Simulation summary

With rev-vdW-DF2, we obtain for the band of the Si-H stretch of SiH bonded to three Si (2 modes per cell) at the reacting site before the step Si-H* + HfCp(NMe2)3 → Si-Hf(C5H5)(NMe2)2* + HNMe2 on Si(100)-(2×1), with one H on each dimer atom (1.2 nm² cell) an intensity-weighted band center in the harmonic approximation of 2081 cm⁻¹. With rev-vdW-DF2, we obtain for the band of the wag of CH2 bonded to two C (one mode per cell) at the reacting site after the step O-H* + Si(nPr)Cl3 → O-Si(nPr)Cl2* + HCl on α-cristobalite SiO2(101) with 4.9 single silanols per nm² (1.6 nm² cell) (remark: such values missed their lab check in r2SCAN+rVV10; the product may have lower forms) a harmonic frequency of 1326 cm⁻¹.